B3LYP-D4/C-PCM with no outer waters predicts that HBr (solvent: water) (singlet) has a Br-H bond length of the most positive H of 1.435 Å and a zero-point energy of 15.3 kJ/mol.